SiO2 [P6222], -0.8% uniaxial strain along [0001] | GLLB-SC (remark: doubtful) | hole mass (harmonic mean over directions) 2.428 m_e
rhombohedral Y2CoCuO6 [R-3] | PET-OMat-S (machine-learned potential) | volume 10.8 Å³ per atom
sulvanite NbCu3Te4 [P-43m] | PET-OMat-S (machine-learned potential) | volume 26.7 Å³ per atom
WC-type MoN [P-6m2] | hybrid DFT (HSE06) | calculated band gap 0.00 eV [experiment: MoN (hexagonal, ordered, P63mc): band gap 0 eV (a metal, no gap)]
rhombohedral C4F6 [R-3m], at a pressure of 4.5 GPa | TASK (remark: doubtful) | mean electron mass 4.07 electron masses
hexagonal Ni6ZnPb [P-6m2] | DFT (r2SCAN) | density of states within about 0.2 eV of the Fermi level 0.884 states/eV per atom | spin polarisation near the Fermi level -60.46 % | largest spin moment on one atom 0.324 μB
orthorhombic Sc3Hf2ZrRu3Ir3 [Imm2], -2.25% (010) biaxial strain | DFT (r2SCAN) | lattice constant a 4.466 Å | lattice constant b 13.95 Å | lattice constant c 6.304 Å | density 12.37 g/cm³ | mean distance to the nearest neighbour 2.731 Å | shortest distance from Sc to its first shell of neighbours 2.726 Å
orthorhombic In4AlP4Sb [Imm2] | HSEsol | onset of strong absorption (10 per μm) 2.454 eV | reflectance at 589 nm 31.12 % | refractive index at 589 nm 3.499 | extinction coefficient at 589 nm 0.282 | refractive index at 193 nm 1.400 | extinction coefficient at 193 nm 2.570
rhombohedral CoCu6 [R-3m] | vdW-DF2 | net moment 0.19 μB per atom
monoclinic C5H8NO3PS [P2_1/c], at a pressure of 1.5 GPa | MACE-MPA-0+D3(BJ) (machine-learned potential) (remark: doubtful: it relaxed to a cell whose proportions differ from the given one's by over 8%) | lowest optical phonon at the zone centre (negative if imaginary) 31.79 cm⁻¹
C14H4S12 [P-1], +2.4% biaxial strain in the (010) plane | rVV10 (remark: doubtful) | mean electron mass 2.63 electron masses
tetragonal Sc3Co2Ga [P4/mmm], moments aligned ferromagnetically | DFT (r2SCAN) (remark: doubtful: it includes the strain energy of another functional's geometry) | energy of formation -0.46 eV per atom